HSE06 run on Ti2Ni2GaSb (space group I-42d), (001) surface, ending in half a plane of Ni over Ti, from the bulk band edges finished: valence band maximum below the vacuum level = 4.53 eV
r²SCAN+rVV10 run on Cs6GaSb3 (space group P21/m), (001) surface, ending in Cs over Cs and Sb, from the bulk band edges finished: electron affinity χ = 0.87 eV
r2SCAN run on RuGa2 (space group Fddd), (111) surface, ending in Ga over Ga and Ru, from the bulk band edges finished: electron affinity χ = 3.88 eV
r²SCAN on a learned potential's paths run on ytterbium tetraboride (space group P4/mbm), vacancy-mediated boron self-diffusion, path: the easiest finished: migration energy = 0.51 eV
r²SCAN+rVV10 run on Pd3S8V2 (space group P-3m1) finished: energy per unit area required to peel a layer from the bulk = 25.7 meV Å⁻², layer exfoliation energy (ΔE_exf) = 90 meV atom⁻¹, ionisation energy I of the free-standing layer = 7.15 eV, electron affinity E_EA of the free-standing monolayer = 5.16 eV
r²SCAN+rVV10 run on Ge5STe4 (space group Imm2) finished: E_hull = 73 meV atom⁻¹, cohesive energy E_c = 3.38 eV atom⁻¹, ρ = 5.82 g/cm3, formation energy with SOC = -0.036 eV atom⁻¹
r²SCAN+rVV10 run on stannous sulfate (space group P-1) finished: calculated E_gap = 3.76 eV
r²SCAN+rVV10 with HSE06 band edges run on PbSnTe2 (space group R3m), V_Pb, in the growth that favours it most finished: formation energy for E_F in the middle of the band gap = -0.42 eV